Calculated properties

According to hybrid DFT (HSE06), a Ga vacancy with added H near the interface of amorphous Al2O3 on amorphous InGa3Zn2O8 (2.2 Å into the amorphous InGa3Zn2O8 from interface 1) (remark: one site in one model; the defect moves or rebonds away from this site; this method missed its lab check) has an a_iso (17O, atom with the most spin, q = -1) of -50.1 MHz.

According to hybrid DFT (HSE06), oxygen interstitial near the heterointerface of an amorphous Al2O3 film on amorphous InGaZnO4 (1.5 Å from interface 1 in a-InGaZnO4, bonded to 1 O for q = +2 and to 1 Al + 1 Ga for q = -2) (remark: one site in one model; this method missed its lab check) has an a_iso (17O, atom with the most spin, q = +2) of -47.5 MHz.

At the hybrid DFT (HSE06) level, 2 H added to a Ga vacancy near the interface of a-SiO2 deposited on a-InGaZnO4 (2.6 angstroms inside the InGaZnO4 (amorphous) from interface 1) (remark: one site in one model; this method missed its lab check) shows an a_iso (17O, atom with the most spin, q = +2) of -13.1 MHz.

According to hybrid DFT (HSE06), a regular O atom (as a self-trapping site) near the interface of amorphous HfO2 on amorphous In3GaZn2O8 (6.2 Å deep in the a-HfO2 layer measured from interface 2, bonded to 2 Hf) (remark: one site in one model; this method missed its lab check) has an a_iso (17O, atom with the most spin, q = +1) of -43.1 MHz.